double perovskite barium yttrium tantalate (#225)
functional: r2SCAN0
formation energy: -3.52 eV/atom

livingstonite HgSb₄S₈
functional: LDA
formation energy: -0.28 eV/atom

CuSCN (Pbca)
functional: PBE0
formation energy: 0.13 eV/atom

Fe₃Y (#166)
functional: PET-OMat (a learned potential that was trained on PBE), at its own relaxed structure and not DFT's
formation energy: -0.05 eV/atom